{"compound": "orthorhombic BaSi6ON8(110) surface", "space_group": "Imm2", "system": "outermost layer a half layer of Ba, subsurface N, from the bulk band edges", "method": "DFT (r2SCAN)", "electron affinity χ [eV]": 0.22}
{"compound": "trigonal BaCa2P2(0001) surface", "space_group": "P-3m1", "system": "outermost layer Ca, subsurface P, from the bulk band edges", "method": "r2SCAN+rVV10", "electron affinity χ [eV]": 1.42}
{"compound": "tetragonal NaAgF4(112) surface", "space_group": "I4/mcm", "system": "outermost layer F, subsurface 2 F, from the bulk band edges", "method": "hybrid DFT (HSE06)", "electron affinity χ [eV]": 6.93}
{"compound": "tetragonal MgZn2F6(100) surface", "space_group": "P42/mnm", "system": "outermost layer 3 F, subsurface MgZn2, from the bulk band edges", "method": "hybrid DFT (HSE06)", "electron affinity χ [eV]": 3.75}
{"compound": "tetragonal AgZn2GaS4(110) surface", "space_group": "I-42m", "system": "outermost layer S, subsurface 2 Zn, from the bulk band edges", "method": "DFT (r2SCAN)", "electron affinity χ [eV]": 4.28}
{"compound": "olivine-type CaYGaO4(010) surface", "space_group": "Pnma", "system": "outermost layer a half layer of Ca, subsurface O, from the bulk band edges", "method": "hybrid DFT (HSE06)", "electron affinity χ [eV]": 1.19}
{"compound": "monoclinic BaVS3(010) surface", "space_group": "Cc", "system": "outermost layer S, subsurface Ba, from the bulk band edges", "method": "hybrid DFT (HSE06)", "electron affinity χ [eV]": 2.86}
{"compound": "tetragonal HfTi2Ni4Sb4(110) surface", "space_group": "I-42m", "system": "outermost layer HfNi2Sb2, subsurface Ni, from the bulk band edges", "method": "hybrid DFT (HSE06)", "electron affinity χ [eV]": 3.93}